Calculated properties

Q: What does DFT-PBE give for a neutral Al vacancy in AlAs<sub>3</sub>Ga<sub>2</sub> (P3m1) (54-site supercell, all Δμ = 0 relative to the elemental phases)?
A: The E<sub>form</sub> is 3.64 eV.

Task: estimate the DFT-r2SCAN result for Cd2Zn2Te3Se (R3m).
Answer: hole eff. mass (directional harmonic avg.) 0.224 mₑ

Q: What does r2SCAN+rVV10 give for the (010) surface of LiInSe<sub>2</sub> (lithium indium selenide) (Pna2<sub>1</sub>) (17.1 Å thin film)?
A: The VBM depth below vacuum is 6.30 eV.

Q: What does DFT-PBEsol give for a cubic boron antimonide(110) slab (3.7 Å thin film)?
A: The VBM depth below vacuum is 4.84 eV.

Task: estimate the r2SCAN+D3(BJ) result for the (110) surface of TaNbC2 (P4/mmm) (6.7 Å film).
Answer: surface energy σ 2.05 J/m²

Measurements on bulk SiC (cubic, F-43m) find a smallest direct gap of 6.0 eV (300 K).
Task: estimate the HSE06@PBE result for a 4H-silicon carbide(10-10) slab (P6<sub>3</sub>mc) (5.4 Å layer with hydrogen surface passivation).
Answer: calculated minimum vertical band gap 4.202 eV

Q: What does DFT-PBE give for an Al<sub>3</sub>AsP<sub>2</sub>(100) slab (I-4m2) (9.9 Å thin film)?
A: The E<sub>vac</sub> − E<sub>CBM</sub> is 4.62 eV.

Q: What does DFT-PBE give for a B<sub>8</sub>FeMn(110) slab (P2/m) (7.5 Å thin film)?
A: The net spin moment is 0.04 μB/atom.

Task: estimate the DFT-PBEsol result for Hf<sub>2</sub>O<sub>8</sub>SiTi (Imm2).
Answer: calculated band-gap energy 2.29 eV

Task: estimate the DFT-PBEsol result for a La<sub>3</sub>Sc(100) slab (Imm2) (3.6 Å thin film).
Answer: surface energy σ 1.04 J/m²

Q: What does DFT-r2SCAN give for Na3Ag5Se4 (P-43m)?
A: The V/N is 22.5 A^3/atom.

Q: What does HSE06@PBE give for a neutral O vacancy (site 3 of 4) in Ba<sub>2</sub>O<sub>3</sub>Zn (C2/c) (24-site supercell)?
A: The calculated widest band gap in the vicinity of the Fermi level is 2.391 eV and the calculated HOMO-LUMO energy gap ΔE<sub>HL</sub> is 2.391 eV.

Task: estimate the HSE06@PBE result for ordered Mg<sub>0.8</sub>Zn<sub>0.2</sub>O (Immm).
Answer: calculated minimum vertical band gap 5.457 eV

Q: What does DFT-PBE give for a MgO<sub>3</sub>Sn<sub>2</sub>(010) slab (P2<sub>1</sub>/m) (8.0 Å thin film)?
A: The E<sub>vac</sub> − E<sub>CBM</sub> is 2.95 eV.

When bulk NOTa (P21/c) is measured, the band gap is 2.5 eV (approximate value).
Task: estimate the PBE0@PBE result for a beta-NOTa(001) slab (P2<sub>1</sub>/c) (7.7 Å thin film).
Answer: calculated band-gap energy 3.89 eV

Q: What does DFT-PBE give for a (110) film of FeRh (about 11 Å thick, with Mg for the outermost Fe)?
A: The mean distance to the closest neighbouring atom is 2.542 Å, the thickness excluding van der Waals radii is 9.082 Å and the separation between a replacement atom and the closest atom in the rest of the thin film is 2.643 Å.